Task: estimate the DFT-r2SCAN result for tetragonal Sc₂ZrZn₃ [P4/mmm] (remark: metallic, and in good metals electrons carry most of the heat).
Answer: electronic thermal conductivity at 300 K from the Wiedemann–Franz law (PBEsol) 15 W m-1 K-1, ratio of bulk to shear moduli (K/G) 1.83, speed of sound (longitudinal) 5.28 km/s, transverse speed of sound 2.97 km/s, average speed of sound 3.30 km/s, θ_D 372 K and amorphous limit of the lattice thermal conductivity 0.90 W m-1 K-1